Computed values

Q: What does LAK on r2SCAN geometries give for an In atom (neighbours O at 2.12, 2.12, 2.27, 2.40 and 2.46 Å; H at 1.75 Å; nearest metal In at 3.23 Å; 1.75 Å from the defect) at an O vacancy holding one H (charge -1; as H on metal; the missing O was bonded to 2 In and 1 Ga; nearest metals Ga at 1.5 Å, In at 1.8 Å, In at 2.3 Å, Zn at 3.1 Å and Zn at 3.2 Å) in amorphous InGaZnO4 quenched at 3 K/ps (remark: such values missed their lab check, which had only other elements; a learned potential made the glass; it may ionize in a larger cell; metals trap two of the electrons, and in HSE06 such forms are almost never as stable as charge +1)?
A: The C_Q (e²qQ/h) of ¹¹⁵In is -237 MHz and the η_Q is 0.09.